PET-OMAD-S (machine-learned potential) run on Cu₆LaSi₂ (P4/mmm) finished: elastic constant C44 = 73.54 GPa, polycrystalline Poisson's ratio ν (Hill average) = 0.311
rVV10 run on AlSn₂Y (P4/mmm), neutral interstitial H atom, cell size N_atoms = 32 finished: electronic density of states near the Fermi level (within about 0.4 eV) = 0.441 states/eV per atom
WC run on Ir (P6₃/mmc), (0001) face, 11.1 Å thick finished: WF = 5.7 eV [experiment: Ir (Fm-3m): work function = 5.67 eV (one particular crystal face)]
PET-OMat-S (machine-learned potential) run on Ag₂Au₄CdSn₂ (Cm) finished: E_form = -0.1 eV atom⁻¹
r²SCAN run on GeNSr₂Zn (P2₁/m), (010) face, 3.8 Å thick finished: surface energy = 0.7 J/m²
HSE run on Sc3SiSe2 (C2/c), (010) surface, 17.2 Å film (remark: doubtful: it includes the strain energy of another functional's geometry) finished: surface energy = 1.6 J/m²
r²SCAN-L run on Ga8AsSb7 (Amm2), neutral Sb vacancy (site 2 of 4), 32-atom cell, from the pure elements (remark: doubtful: it includes the strain energy of another functional's geometry) finished: formation energy = 2.8 eV
HISS run on S₂TeZn₃ (P3m1), (11-20) face, 4.0 Å thick finished: ionization potential (IP) = 6.8 eV
GGA-PBEsol run on B₄Nb₃ (Immm), (010) face, 6.6 Å thick finished: electronic density of states near the Fermi level (within about 0.2 eV) = 0.613 states/eV per atom
HSE06+D3(BJ) run on BiSbSeTe2 (R-3m) finished: computed bandgap energy = 0.5 eV
PBEsol+DMFT run on AuCoNa₄O₅ (Cmcm), neutral O monovacancy (3-fold site), cell size N_atoms = 44 finished: maximum long-time d-shell magnetic moment in the paramagnetic phase = 3.681 Bohr magnetons, maximum instantaneous local moment of a d shell = 3.718 Bohr magnetons
PET-OMat-S (machine-learned potential) run on CoPSe (P2₁/c) finished: E_form = -0.5 eV atom⁻¹
optB88-vdW run on AlAs₃In₂ (C2) (remark: doubtful: it includes the strain energy of another functional's geometry) finished: E_form = -0.3 eV atom⁻¹
HSE run on AgP2F12, As substituting for P in a sheet, 1 in 6 (remark: doubtful: the average over energy may be far from the value at the Fermi level itself, and can even change the other way) finished: electronic density of states near the Fermi level (within about 0.4 eV) = 0.174 states/eV per atom
HSE run on C₂CrN₄Ti₅ (P1), neutral interstitial H atom, cell size N_atoms = 24 finished: electronic density of states near the Fermi level (within about 0.4 eV) = 0.245 states/eV per atom, spin polarization near EF = -13.10 %, total magnetization of the cell = 4.549 Bohr magnetons, maximum local spin moment = 2.270 Bohr magnetons
r²SCAN+SOC run on Ti2NbMoC4 (R-3m), (11-20) surface, 4.6 Å film finished: WF = 4.0 eV
HISS run on MgN₄WZn₂ (I-42m), (100) face, 9.4 Å thick finished: computed Eg^dir = 1.759 eV
GGA-PBEsol run on BiK₂ScTe₄ (P2/m), Se at the Te position (next to 2 Bi, 3 K and 1 Sc), on 1 of 16 sublattice sites finished: substitution energy = -0.5 eV
vdW-DF2 run on AlSi₂Y (P-3m1), (10-11) face, 10.1 Å thick (remark: doubtful: it includes the strain energy of another functional's geometry) finished: surface energy = 1.0 J/m²
r²SCAN run on hexagonal O₃TiZn, Be at the Zn position, on 1 of 8 sublattice sites finished: a-axis lattice constant = 5.040 angstrom, cell length c = 13.95 angstrom, mean distance between the dopant and its 6 nearest neighbours = 2.246 angstrom, relative change in volume per atom = -0.714 %
r²SCAN run on AsNTi₂ (R3m), (11-20) face, 9.4 Å thick finished: surface energy = 1.8 J/m²
HSE run on C₂CrSc₂ (C2/m), Mn at the Cr position, on 1 of 6 sublattice sites finished: electronic density of states near the Fermi level (within about 0.4 eV) = 0.420 states/eV per atom
PET-MAD-S 1.6 (machine-learned potential) run on Ti5TaSb2 (P-4m2), neutral Ti vacancy (site 2 of 2), 32-atom cell, from the pure elements finished: formation energy = 1.9 eV
TM run on ordered Cd₀.₂Hg₀.₈Se₀.₂Te₀.₈ (Imm2), (010) face, 9.1 Å thick finished: ionization potential (IP) = 5.1 eV
mBEEF run on Pt₂TiZn₂ (C2/m), (110) face, 9.8 Å thick finished: WF = 5.0 eV
PBEsol+D3(BJ) run on AsBiGa₂ (I-42d) finished: elastic constant C33 = 86.36 GPa, elastic constant C44 = 40.07 GPa, polycrystalline Poisson's ratio ν (Hill average) = 0.281
r²SCAN run on Nb4O5 (P42/nmc), Zr substituting for Nb, 1 in 16 finished: substitution energy = -1.2 eV
MACE-MPA-0 (machine-learned potential) run on Cr₂Rh₅ (C2/c), (001) face, 6.7 Å thick finished: surface energy = 2.4 J/m²
r²SCAN run on Ni₆TaZn (P4/mmm), neutral Ni monovacancy (next to 8 Ni, 2 Ta and 2 Zn), supercell size: 32 atoms, reference: pure elements finished: formation energy = 1.7 eV
SCAN+rVV10 run on KO (Cmce), (110) face, 4.8 Å thick finished: EA = 0.7 eV
HSE run on Bi₂O₂Se (I4/mmm), In at the Bi position, on 1 of 10 sublattice sites finished: computed largest gap near EF = 1.401 eV, computed energy separation between the highest filled and lowest empty states = 1.401 eV
GGA-PBEsol run on fluorite-type H₂Np, Zr at the Np position, on 1 of 8 sublattice sites (remark: not the ground state) finished: a-axis lattice constant = 5.098 angstrom, mean distance between the dopant and its 8 nearest neighbours = 2.078 angstrom, relative change in volume per atom = -2.513 %